Calculated properties

With GW (G0W0 from r2SCAN), we obtain for rubidium hexafluorophosphate (RbPF6) (space group P6_3mc, #186) (start: r²SCAN) a calculated E_g of 13.28 eV.

Calculations on CaMnCl4 (space group I4_1/a, #88) with r2SCAN+U+rVV10 yield a cell volume per atom of 23.9 Å3/atom.

With r2SCAN+U, we obtain for CoCrF6 (space group P-1, #2) a ferromagnetic stabilization energy relative to the lowest competing magnetic order of -72.2 meV per magnetic atom.

Calculations on Pb3UO6 (space group P2_1/c, #14) with r2SCAN+rVV10 yield an enthalpy of formation of -2.09 eV atom⁻¹.

With GGA-PBE, we obtain for CsDyZnTe3 (space group Cmcm, #63) (remark: 4f moments left out) a net spin moment of 0.00 Bohr magnetons per atom.

With GGA-PBE, we obtain for LuCo2P (space group Cmcm, #63) an enthalpy of formation of -0.82 eV atom⁻¹.

With r2SCAN+U, we obtain for KNiCoF6 (space group P4/nmm) a D_calc of 3.71 g/cm³ and a formation energy with respect to competing phases of 47 meV/atom.

Calculations on manganese orthosilicate (Mn2SiO4) (space group Fddd, #70) with r2SCAN+U yield a largest atomic magnetic moment of 4.15 μB, a saturation magnetic polarisation J_s of 0.00 T and a ferromagnetic stabilization energy relative to the lowest competing magnetic order of -37 meV per magnetic atom. When Mn2SiO4 (tephroite, Pnma) is measured, the ordered moment is 2.56 μB (single crystal, for Mn, 20 K, M1 site, antiferromagnetic component, in applied magnetic field, polarized neutron diffraction).

Calculations on OsAl2 (space group P6_222, #180) with r2SCAN meta-GGA yield an enthalpy of formation of -0.61 eV atom⁻¹.

Calculations on lithium aluminum hydride (LiAlH4) (space group I-4, #82) with r2SCAN meta-GGA yield an enthalpy of formation of -0.18 eV atom⁻¹. Experimentally, LiAlH4 (monoclinic, P21/c) has a formation enthalpy of -117 kJ/mol (298.15 K).

Calculations on BaCu2ThSe4 (space group P-3m1, #164) with r2SCAN+rVV10 yield an enthalpy of formation of -1.29 eV atom⁻¹.

With r2SCAN meta-GGA, we obtain for BeSnGeO4 (space group Cm, #8) a cell volume per atom of 13.1 Å3/atom.